{"formula": "Nb", "sg": "Im3̄m, #229", "case": "substitutional Os on the Nb site at the 1/2⟨111⟩ screw dislocation, Burgers vector b = 1/2⟨111⟩, ξ = ⟨111⟩, linear defect density of 1 per 8.5 Å", "xc": "PBEsol", "nearest-neighbor distance of Os at the dislocation core [Å]": 2.70, "q_Löwdin(Os) at the dislocation core [e]": 0.21, "distance from the dislocation core center to the most stable site [Å]": 8.9, "excess Voronoi volume of its most stable site in the clean dislocation core [%]": -0.6}